Simulation summary

| compound | case | method | remark | result |
|---|---|---|---|---|
| amorphous HfO2 with 6.7 OH per nm² | MoO2Cl2 adsorbed on a full inhibitor layer of bis(dimethylamino)dimethylsilane (bound by SiMe2(NMe2)2 + H* → SiC4H12N* + C2H7N; 1.7 per nm²), 1.19 nm² cell | transition-state theory on HSE06-D3(BJ)//r2SCAN+rVV10 | not checked against measurements; one patch of a glass that a learned potential made; with estimated vibrations | Ea(molecular desorption, 400 °C) in the Arrhenius rate law 1.67 eV; log10 of the rate constant for non-dissociative desorption in s⁻¹ at 250 °C 1.8; log10 of the rate constant for non-dissociative desorption in s⁻¹ at 400 °C 5.4; log10 of the rate constant for non-dissociative desorption in s⁻¹ at 550 °C 7.7 |
| amorphous SiO2 surface with an OH density of 4.1 nm⁻² | reaction C7H5O2* + H* → PhCOOH at a full inhibitor layer of benzoic acid (bound by PhCOOH + OH* → C7H5O2* + H2O; 3.4 per nm²), 1.45 nm² cell | transition-state theory on rev-vdW-DF2//r2SCAN+rVV10 | r2SCAN+rVV10 missed its lab check on layers' densities and losses; one patch of a glass that a learned potential made; the slab has a lower form; with estimated vibrations | Ea,des of the gaseous product at 250 °C (Arrhenius) 0.69 eV; log10 of the desorption rate constant of the gaseous product in s⁻¹ at 250 °C 10.7 |
| bare TiN(100) | reaction TiBr4 → TiBr3* + Br* at a full inhibitor layer of butanethiol (bound by BuSH → C4H9S* + ½ H2; 5.6 per nm²), less one molecule per cell,, 1.78 nm² cell | r2SCAN+rVV10 | not checked against measurements; an unconfirmed saddle; the inhibitors move aside, over an unknown barrier; the reference layer relaxed to a lower form | ETS relative to the separated reactants 0.40 eV; barrier height measured from the adsorbed state 0.89 eV; inhibitor-induced shift in transition-state energy (inhibited minus uninhibited surface, each at its best site) 3.77 eV |
| bare W(110) slab | reaction Mo(CO)6 → Mo(CO)6* (between the inhibitors) at a full inhibitor layer of (dimethylamino)dimethyl(octyl)silane (bound by SiMe2(nOct)(NMe2) → SiC11H26N* + CH3*; 1.3 per nm²), 1.48 nm² cell, gas at 10 Pa | transition-state theory on optB88-vdW//r2SCAN+rVV10 | not checked against measurements; from a constrained structure, not a true saddle; the inhibitors move aside, over an unknown barrier; the top may be a constrained point on the way into the layer; with estimated vibrations | kB T² d ln k/dT for the reaction from the adsorbed state at 250 °C 0.73 eV; log10(k/s⁻¹) from the adsorbed state at 250 °C 5.0; log10 of the reverse rate constant in s⁻¹ at 250 °C -14.6; decadic logarithm of the reaction probability per incident molecule at 250 °C -4.4 |
| bare Mo(110) | MoCl5 adsorbed on a full inhibitor layer of benzoic acid (bound by PhCOOH → C7H5O2* + ½ H2; 2.0 per nm²), less one molecule per cell,, 1.54 nm² cell | r2SCAN+rVV10 | not checked against measurements; the adsorbed precursor has a lower state, perhaps behind a barrier | non-dissociative adsorption energy (negative if bound) -6.78 eV |
| bare Ru(0001) slab | reaction 2 PC8H18O3* → P2C16H34O5* + H2O* at a full inhibitor layer of octylphosphonic acid (bound by OctPO3H2 → PC8H18O3* + ½ H2; 5.7 per nm²), 1.57 nm² cell | RPBE//r2SCAN+rVV10 | r2SCAN+rVV10 missed its lab check on layers' densities and losses; the reference surface relaxed to a lower form | activation energy Ea 1.19 eV |
| bare Cu(111) slab | reaction Ta(NtBu)(NMe2)3 → C10H26N4Ta* + H* (by C-H scission; Ta(NtBu)(NMe2)3 = (tert-butylimido)tris(dimethylamido)tantalum) at a full inhibitor layer of butanethiol (bound by BuSH → C4H9S* + ½ H2; 6.1 per nm²), less one molecule per cell,, 1.48 nm² cell, gas at 10 Pa | transition-state theory on rev-vdW-DF2//r2SCAN+rVV10 | not checked against measurements; a surface atom is drawn up, over an unknown barrier; an unconfirmed saddle; its electronic state is in doubt; with estimated vibrations | kB T² d ln k/dT for the reaction from the adsorbed state at 250 °C 2.70 eV; log10(k/s⁻¹) from the adsorbed state at 250 °C -14.9; decadic logarithm of the reaction probability per incident molecule at 250 °C -30.1 |
| bare amorphous Al2O3 | HfCl4 adsorbed on a full inhibitor layer of aniline (bound by aniline → C6H6N* + H*; 2.7 per nm²), less one molecule per cell,, 1.11 nm² cell | r2SCAN+rVV10 | not checked against measurements; one patch of a glass that a learned potential made | non-dissociative adsorption energy (negative if bound) -1.81 eV |
| bare Co(0001) | reaction Ru(cymene)(chd) → Ru(cymene)* + chd* (Ru(cymene)(chd) = (1,3-cyclohexadiene)(p-cymene)ruthenium), 1.47 nm² cell, gas at 10 Pa | transition-state theory on r2SCAN+rVV10 | this method missed its lab check on sticking probabilities; a lower, reacted state exists | base-10 logarithm of the per-site net rate in s⁻¹ at 150 °C, assuming no competing reactions 1.6; base-10 logarithm of the per-site net rate in s⁻¹ at 250 °C, assuming no competing reactions 3.5; base-10 logarithm of the per-site net rate in s⁻¹ at 350 °C, assuming no competing reactions 3.0; base-10 logarithm of the per-site net rate in s⁻¹ at 450 °C, assuming no competing reactions 2.5 |
| amorphous InGaZnO4 surface with an OH density of 6.9 nm⁻² | reaction O-H* + Hf(OtBu)4 → O-Hf(OtBu)3* + tBuOH (Hf(OtBu)4 = tetrakis(tert-butoxo)hafnium), 2.33 nm² cell, gas at 10 Pa | transition-state theory on optB88-vdW//r2SCAN+rVV10 | r2SCAN+rVV10 missed its lab check on sticking probabilities; includes a rearrangement of the surface; one patch of a glass that a learned potential made; the adsorbed molecule has a nearly broken bond; the slab has a lower form | kB T² d ln k/dT for the reaction from the adsorbed state at 250 °C 0.10 eV; log10(k/s⁻¹) from the adsorbed state at 250 °C 10.8 |
| 2×1-reconstructed Si(100) with both atoms of each dimer terminated by one Cl apiece | reaction Cl* + Hf(NEtMe)4 → NEtMe* + HfCl(NEtMe)3 (Hf(NEtMe)4 = tetrakis(ethylmethylamido)hafnium), 1.18 nm² cell | HSE06-D3(BJ)//r2SCAN+rVV10 with a ωB97M-V cluster correction | not checked against measurements | reaction energy including product desorption, relative to the separated reactants -0.76 eV |
| amorphous WO3 with an OH density of 4.1 nm⁻², as a model of native W oxide | reaction O-H* + HfCl4 → O-HfCl3* + HCl at a full inhibitor layer of trimethoxy(propyl)silane (bound by Si(nPr)(OMe)3 + H* → SiC5H13O2* + CH4O; 2.0 per nm²), 1.46 nm² cell, gas at 10 Pa | transition-state theory on ωB97M-V//r2SCAN+rVV10 | not checked against measurements; a higher saddle may lie on the way; an unconfirmed saddle; one patch of a glass that a learned potential made; with estimated vibrations | kB T² d ln k/dT for the reaction from the adsorbed state at 250 °C 1.08 eV; log10(k/s⁻¹) from the adsorbed state at 250 °C 2.7; log10 of the reverse rate constant in s⁻¹ at 250 °C 4.6; decadic logarithm of the reaction probability per incident molecule at 250 °C -5.2 |